| Crystal | Space group | Case | Method | Remark | Result |
|---|---|---|---|---|---|
| LuRh3B | No. 221 | (111) surface | DFT (PBE) | - | surface energy 2.13 J/m2 |
| HgFe12O13Cl12 | No. 2 | - | r2SCAN+U+rVV10 | the magnetic order is undecided | largest atomic moment 3.93 μB; magnetisation 0.16 T; lead of parallel spins over the best other order -96 meV per magnetic atom |
| rammelsbergite (NiAs2) | - | - | DFT (r2SCAN) | - | magnetic moment 0.00 μB/atom |
| CAN-type SiO2 at 480 K and 3 bar | - | - | PBE-D3(BJ) | - | energy above the quartz form 10.4 kJ/mol per T |
| Na2PbHg3Cl12 | No. 12 | - | DFT (r2SCAN) | - | formation energy -1.10 eV/atom |
| antimony in silicon (001) strained by +1% and exposed to hydrogen at Δμ = −0.4 eV | - | - | LDA | - | surface energy 0.709 J/m²; clearing potential -1.06 eV; mean surface stress 0.514 N/m; distance to a phase boundary 0.19 eV; segregation energy -1.07 eV |
| Ca4CdO5 | No. 87 | - | r2SCAN+rVV10 | - | hole self-trapping energy 0.32 eV; depth of the self-trapped hole's level 0.95 eV |
| cubic (3C) C drift region of thickness 32 µm and dopant density 2 × 10^15 cm^-3 | - | - | PBE electron-phonon scattering with PBE bands corrected to HSE06, in an energy-diffusion equation | - | electrons' drift velocity at breakdown 1.79 10⁷ cm/s |